Compound  Case  Functional  Remark  ΔE$_{seg}$, most stable site, referenced to the like site in bulk NiSi (negative for binding) [eV]
C_Si substitutional defect at the (101) twin boundary of MnP-type NiSi  number of solute atoms per unit GB area = 0.99 nm⁻²  RPBE  not checked against measurements; a lower structure may exist  -0.42